We ran rev-vdW-DF2 on the band of the Si-O stretch of O bonded to Ru and Si (the higher in wavenumber of 2 such; one mode per cell) at the reacting site after the step O-H* + O-Ru(C5H5)* → (O)2Ru* + CpH (earlier: RuCp2 binds at O-H and loses Cp as CpH) on OH-terminated amorphous SiO$_{2}$ (4.1 OH nm⁻²) (1.5 nm² cell) (remark: not checked against measurements; one small patch, and a learned potential made the glass; the product may have lower forms) and found that its per-cell infrared absorption intensity for light polarized normal to the surface is 150 km/mol.
We ran rev-vdW-DF2 on the band of the twist of CH2 bonded to C and N (one mode per cell) at the reacting site after the step Si-H* + Hf(NEtMe)4 → Si-NEtMe* + HfH(NEtMe)3 on Si(100)-(2×1):H with one H bonded to each Si of every dimer (1.2 nm² cell) (remark: not checked against measurements; the product may have lower forms) and found that its per-cell infrared absorption intensity for light polarized normal to the surface is 0.6 km/mol.